Simulation summary

Formula; Symmetry; Case; Theory; Remark; Result; measured
monoclinic Ga5AlN6; Cm, #8; neutral Ga-site vacancy (site 4 of 5), 36-atom supercell; r²SCAN; -; "total spin magnetic moment of the cell 3 Bohr magnetons; max. atomic spin moment ms 0.269 Bohr magnetons"; -
monoclinic WMoO6; Pm, #6; isolated sheet, 1 monolayer; LDA; doubtful; VBM depth below vacuum 8.5 eV; -
rhombohedral Cs2LiInCl6; R-3m, #166; -; HSE06@PBE; -; calculated band gap Eg 4.7 eV; -
orthorhombic HfZrTi2Se8; Pmm2, #25; Nb incorporated on the Ti sublattice (site 1 of 2), 1 of 4 replaced; vdW-DF-cx; doubtful: it includes the strain energy of another functional's geometry; energy of substitution 1.3 eV; -
orthorhombic WMoC; P21212, #18; -; PBE; -; DOS near EF (about ±0.4 eV) 0.524 states/eV per atom; -
monoclinic Sn4Se5S3; Cm, #8; isolated sheet, 2 layers thick; PBE+D3(BJ); -; calculated minimum direct band gap 0.918 eV; -
(10-10)-oriented hexagonal CoCu surface; P63/mmc, #194; t_film = 8.5 Å; RPBE; -; total magnetic moment per atom 0.8 μB per atom; -
lithium zinc phosphide; -; (110) slab, thickness ≈ 8 Å, Ag substituted for the outermost Li; r²SCAN; -; VBM depth below vacuum 4.5 eV; -
orthorhombic Ti2SnGeO8; Immm, #71; -; PBE0; -; calculated band gap Eg 4.0 eV; -
defect chalcopyrite CdAl2Te4; I-4; Zn substituting for Al (site 2 of 2), 1 in 10; PBE; -; "unit cell dimension a 6.266 Å; c-axis lattice parameter 11.96 Å; mean dopant–neighbour distance over the 4 closest atoms 2.679 Å; change in average atomic volume -0.561 %"; -
trigonal SnGeSi; P3m1, #156; neutral Ge-site vacancy (next to 1 Ge and 3 Sn), pure-element reservoirs, 24-atom supercell; PW91; doubtful: it includes the strain energy of another functional's geometry; defect formation energy 1.2 eV; -
1T-hafnium(IV) sulfide; P-3m1, #164; -; PBE0@PBE; -; calculated band gap Eg 2.4 eV; band gap 1.96 eV (indirect)
(001)-oriented monoclinic Ni3In2Bi2 surface; C2/m, #12; t_film = 10.2 Å; PBE; -; WF 3.8 eV; -
(001)-oriented orthorhombic MgGeO2 surface; Pnma, #62; t_film = 15.1 Å; PBEsol; -; electron affinity χ 3.8 eV; -
cubic yttrium(III) fluoride; Pm-3m, #221; Hf incorporated on the Y sublattice, 1 of 8 replaced; vdW-DF2; doubtful: it includes the strain energy of another functional's geometry; energy of substitution 3.9 eV; -
Mg2SnSiN4; I-4; (100) surface, 9.4 Å film; PBEsol; doubtful: the gap is so narrow that the bands may be crossed or inverted; calculated minimum direct band gap 0.178 eV; -